Calculated properties

When BiScO4(11-1) surface (P2/c) is calculated with r²SCAN, the γ_surf is 1.18 J/m2.
We ran r2SCAN+rVV10 on GdZnAl (P6_3/mmc) and found that its net magnetic moment μ is 2.53 μB/atom.
We ran r2SCAN+rVV10 on Dy5SnSe4 (I4/m) (remark: 100% if the elements aren't told apart) and found that its Wulff area ratio A_{hkl}/A_total for the dominant form is 66 %.
When AgIn2AsSe2 (I-4m2) is calculated with r²SCAN, the E_form is -0.48 eV/atom.
When a substitutional Cl impurity at the Si site (Cl_Si) in 4H-carborundum is calculated with r2SCAN, against HSE06's band edges, the E_C − E_D is 2.06 eV, the acceptor ionisation energy (E_A − E_V) is 2.12 eV and the deepest defect level measured from the nearest band edge is 1.08 eV.
When Ba2MgAs2 (Ibam) is calculated with r²SCAN, the net magnetic moment μ is 0.00 μB/atom.
When MgTi3Co4(0001) surface (R-3m) is calculated with r²SCAN (remark: on the Co side of (0001), N next to Co and Ti, H to Co), the r2SCAN activation energy for dissociation of adsorbed NH3 is 0.50 eV and the E_TS for NH3 dissociation in r2SCAN is -0.663 eV.
When ZnAu2SnTeS3 (Cm) is calculated with HSE06 with spin-orbit coupling where it matters, at 300 K, the HSE06 density-of-states hole mass m_dh is 1.95 mₑ.
When HfTa4As4(120) surface (I4/m) is calculated with r²SCAN, the WF is 4.07 eV.
We ran r²SCAN on Mo5GeB2(112) surface (I4/mcm) and found that its γ_surf is 2.69 J/m2.
We ran HSE06 on SrAuO2 (C2/m) and found that its calculated smallest valence-to-conduction band separation at the same k-point is 2.94 eV and its calculated band gap including spin-orbit coupling is 2.82 eV.
We ran r2SCAN+U on lepidocrocite (FeO2H) (Cmcm) and found that its E_form is -1.43 eV/atom. In experiments on FeO2H (Cmcm), the formation enthalpy is -552 kJ/mol (lepidocrocite (γ)).
We ran r²SCAN on Ba3SnS4 (Pm-3m) and found that its bulk modulus K is 47 GPa.
When trigonal GST225 is calculated with HSE06, the calculated smallest valence-to-conduction band separation at the same k-point is 0.31 eV. When it is measured, the optical gap is 0.5 eV (hexagonal).
We ran r²SCAN on ZrNb2Tc(101) surface (Immm) and found that its WF is 3.64 eV.
When SrRhTeO6 (P312) is calculated with r²SCAN, the bulk modulus K is 104 GPa.
When ordered Hg0.5Cd0.5 (R-3m) is calculated with r²SCAN, the bulk modulus K is 39 GPa.
We ran r2SCAN+U on Ba3VO5(101) surface (P4/ncc) and found that its ΔE_H* (anion site) is -0.53 eV.
We ran r2SCAN+rVV10 on Cu2Zn(0001) surface (P-3m1) and found that its γ_surf is 1.51 J/m2.
When α-platinic oxide(0001) surface (P-3m1) is calculated with r2SCAN+rVV10, the ionization potential (IP) is 7.22 eV.
We ran PBEsol on Ta3Al2N (P4132) and found that its E_form is -0.70 eV/atom.
When Ag2IF·H2O (P2_1) is calculated with r2SCAN+D4, the net magnetic moment μ is 0.00 μB/atom.
When LiDyW2O8 (lithium dysprosium tungstate) (P2/c) is calculated with r2SCAN+rVV10, the E_form is -2.80 eV/atom.
We ran r²SCAN on BaGd2Te4 (Pnma) and found that its density is 6.23 g/cm3, its energy above the convex hull of competing phases is -32 meV/atom and its E_coh per atom is 4.56 eV/atom.